DFT results

amorphous InGaZnO4 of low density (5.24 g/cm³), In atom (neighbours O at 2.14, 2.15, 2.21, 2.21, 2.30 and 2.40 Å; nearest metal Ga at 3.14 Å; 4.56 Å from the defect) at an O vacancy holding one H (charge 0; as H on metal; the missing O was bonded to 2 Ga and 1 Zn; nearest metals Zn at 1.8 Å, Ga at 2.0 Å, Ga at 2.8 Å, Ga at 3.7 Å and Ga at 4.0 Å) by HSE06 on r2SCAN geometries (remark: a learned potential made the glass; this form is never the stable one in HSE06) -> spin-up minus spin-down s-electron count in the atomic PAW sphere 0.004 electrons, p spin population ρ_p inside the atom's PAW sphere 0.002 electrons, d-projected spin population within the atomic PAW sphere 0.001 electrons